With GGA-PBEsol, we obtain for La2CrO6 (I-42m, #121) (fixed La2MoO6 cell) (remark: doubtful) a me* of 1.48 mₑ.